Simulation summary

At the r²SCAN on HSE06 geometries level, N on O's site in InGaZnO4 (P2/m) (Ga and Zn ordered in rows, charge +1, spin 1, on the O site with 2 Ga and 2 Zn at a mean 1.99 Å, about Cs symmetry, nucleus: Ga with 4 O at 1.87 to 2.19 Å and 1 N at 1.95 Å, 1.95 Å from the atom with the most spin) (remark: this charge is never the stable one) shows a CQ(⁶⁹Ga) of 12.4 MHz and a ∫(ρ↑ − ρ↓) dV over the atom's Voronoi cell of -0.010 electrons.